Ti diffusion along the (21-31) twin boundary in hcp Ru by RPBE (remark: the same calculation in r2SCAN missed its lab check; may depend on the cell's width) -> activation energy for migration of the Ti interstitial or interstitialcy along [1̄21̄3̄] 1.26 eV, migration barrier of the Ti interstitial or interstitialcy (in the plane, perpendicular to [-12-1-3]) 1.44 eV